{"formula": "amorphous Ga-Zn-O with Ga:Zn = 1:1", "case": "O atom (bonded to 1 Ga and 3 Zn; 3.88 Å from the defect) at interstitial H (charge -1; as H on metal; nearest metals Zn at 1.7 Å, Zn at 1.7 Å, Ga at 2.6 Å, Ga at 3.0 Å and Zn at 3.4 Å)", "xc": "DFT (r2SCAN)", "remark": "not checked against measurements; a learned potential made the glass; the structure isn't a minimum in HSE06; usually not the lowest form at this charge; without the cell's charged background, about 0.2 eV higher per unit of positive charge; with the core hole its sign may differ", "O 1s binding energy shift in the initial-state approximation, relative to the O mean in the pristine film [eV]": 0.13, "defect-induced initial-state shift in the O 1s binding energy of the same atom [eV]": -0.12}
{"formula": "amorphous In-Zn oxide (In:Zn = 1:2)", "case": "O atom (bonded to 1 In and 3 Zn; 2.88 Å from the defect) at interstitial H (charge +1; as a hydroxyl; nearest metals Zn at 2.3 Å, Zn at 2.5 Å, In at 2.7 Å, In at 2.7 Å and In at 2.7 Å)", "xc": "DFT (r2SCAN)", "remark": "not checked against measurements; a learned potential made the glass; without the cell's charged background, about 0.2 eV higher per unit of positive charge; with the core hole its sign may differ", "O 1s binding energy shift in the initial-state approximation, relative to the O mean in the pristine film [eV]": 0.03, "defect-induced initial-state shift in the O 1s binding energy of the same atom [eV]": 0.16}
{"formula": "a-InGaZnO4 obtained at a quenching rate of 3 K ps⁻¹", "case": "O atom (bonded to 3 Ga; 2.77 Å from the defect) at an O vacancy holding one H (charge -1; as H on metal; the missing O was bonded to 2 Ga and 2 Zn; nearest metals Ga at 1.6 Å, Zn at 1.7 Å, Zn at 2.0 Å, Ga at 2.5 Å and Zn at 3.4 Å)", "xc": "DFT (r2SCAN)", "remark": "not checked against measurements; a learned potential made the glass; it may ionize in a larger cell; metals trap two of the electrons, and in HSE06 such forms are almost never as stable as charge +1; without the cell's charged background, about 0.2 eV higher per unit of positive charge; with the core hole its sign may differ", "O 1s binding energy shift in the initial-state approximation, relative to the O mean in the pristine film [eV]": 0.53, "defect-induced initial-state shift in the O 1s binding energy of the same atom [eV]": -0.18}
{"formula": "amorphous Ga-Zn-O with Ga:Zn = 2:1", "case": "O atom (bonded to 2 Ga and 1 Zn; 3.19 Å from the defect) at interstitial H (charge -1; as H on metal; nearest metals Ga at 1.6 Å, Ga at 3.3 Å, Ga at 3.4 Å, Ga at 3.5 Å and Ga at 3.5 Å)", "xc": "DFT (r2SCAN)", "remark": "not checked against measurements; a learned potential made the glass; usually not the lowest form at this charge; without the cell's charged background, about 0.2 eV higher per unit of positive charge; with the core hole its sign may differ", "O 1s binding energy shift in the initial-state approximation, relative to the O mean in the pristine film [eV]": -0.25, "defect-induced initial-state shift in the O 1s binding energy of the same atom [eV]": 0.08}
{"formula": "amorphous In-Ga-O with In:Ga = 1:2", "case": "O atom (bonded to 3 In and 1 Ga; 2.60 Å from the defect) at an O vacancy holding one H (charge -1; as H on metal; the missing O was bonded to 1 In and 2 Ga; nearest metals Ga at 1.8 Å, In at 2.1 Å, Ga at 2.4 Å, In at 3.0 Å and Ga at 3.6 Å)", "xc": "DFT (r2SCAN)", "remark": "not checked against measurements; a learned potential made the glass; it may ionize in a larger cell; metals trap two of the electrons, and in HSE06 such forms are almost never as stable as charge +1; without the cell's charged background, about 0.2 eV higher per unit of positive charge; with the core hole its sign may differ", "O 1s binding energy shift in the initial-state approximation, relative to the O mean in the pristine film [eV]": -0.07, "defect-induced initial-state shift in the O 1s binding energy of the same atom [eV]": -0.10}